{"compound": "YNiIn", "space_group": "P-62m, hexagonal", "method": "HSE06", "remark": "doubtful", "D(E) averaged from about 0.2 eV below to about 0.2 eV above E_F [states/eV per atom]": 0.549}
{"compound": "VCr5W2", "space_group": "C2", "method": "TM", "D(E) averaged from about 0.4 eV below to about 0.4 eV above E_F [states/eV per atom]": 0.611}
{"compound": "PbGeSi16C2", "space_group": "Cm, monoclinic", "method": "r2SCAN", "remark": "doubtful: it includes the strain energy of another functional's geometry", "formation enthalpy [eV per atom]": 0.29}
{"compound": "Sn3Si3CGe5", "space_group": "Cm", "system": "Bi substituting for Ge (site 1 of 5), 1 in 15", "method": "LDA", "D(E) averaged from about 0.4 eV below to about 0.4 eV above E_F [states/eV per atom]": 0.145}